Calculated properties

At the r²SCAN level, Hf3Zr2NbN6 in C2/m shows a bulk modulus of 277 GPa.
According to r2SCAN+rVV10, Cu$_6$V$_2$SeS$_7$ in R3m has a bulk modulus of 49 GPa.
At the r2SCAN+rVV10 level, Na$_2$PdSn in F$\bar{4}$3m shows a bulk modulus of 52 GPa.
At the r2SCAN+U level, CuCo$_3$O$_4$ in I4/mcm shows a bulk modulus of 186 GPa.